Calculated properties

According to r2SCAN, a one-layer CuInP2Se6 sheet adopting the CuInP2S6 structure (at +4% biaxial strain, uniform polarization reversal at fixed lattice) (remark: not checked against measurements) has a switching barrier of 155.20 meV per 10-atom cell.